AlTi6SiC4 (space group P-6m2) was studied in DFT (PBEsol), where its lattice constant a equals 3.049 Å, its lattice parameter c equals 18.03 Å, its ρ equals 4.467 g/cm³ and its average nearest-neighbor distance ⟨d_NN⟩ equals 2.202 Å. As measured, Ti3Si0.5Al0.5C2 (alloy, P63/mmc) has a density of 4.35 g/cm³ (polycrystal, 298 K).
Within DFT (PBE), NbMoN2 (space group P-6m2) is found to have a lattice constant a of 2.958 Å, a lattice parameter c of 5.505 Å, a ρ of 8.634 g/cm³ and an average nearest-neighbor distance ⟨d_NN⟩ of 2.186 Å.
Within DFT (PBE), Sc4Mn4Si7 (space group Fmmm) is found to have a lattice constant a of 5.118 Å, a lattice parameter b of 18.52 Å and a lattice parameter c of 18.57 Å.
AlScYN3 (space group C2/m) (at 1.5 gigapascals) was studied in DFT (PBE), where its lattice constant a equals 10.66 Å, its lattice parameter b equals 3.255 Å, its lattice parameter c equals 8.876 Å, its ρ equals 4.798 g/cm³, its average nearest-neighbor distance ⟨d_NN⟩ equals 2.103 Å and its min. Y–1NN distance equals 2.310 Å.